Calculated properties

When Sb substituting for Si in LaAu2Si2 (I4/mmm) (under -1% of biaxial strain in the (001) plane, 1 in 10) is calculated with DFT (r2SCAN), the N(E) within ~0.4 eV of EF is 0.225 states/eV per atom. When Si3P4 (I-43d) is calculated with DFT (PBE), the N(E) within ~0.4 eV of EF is 0.257 states/eV per atom. When Te substituting for S in NbPbS2 (P63/mmc) (1 in 16) is calculated with PW91, the N(E) within ~0.4 eV of EF is 0.342 states/eV per atom. We ran r2SCAN+D3(BJ)-ATM on Ge substituting for As in In3NPAs (P3m1) (1 in 9) and found that its N(E) within ~0.4 eV of EF is 0.100 states/eV per atom.